{"compound": "WMo3N4", "space_group": "P-6m2, #187", "system": "N-site C (C_N) (next to 3 Mo and 3 W), 1 of 16 replaced", "method": "AM05", "average DOS within approximately ±0.4 eV of the Fermi level [states/eV per atom]": 0.373}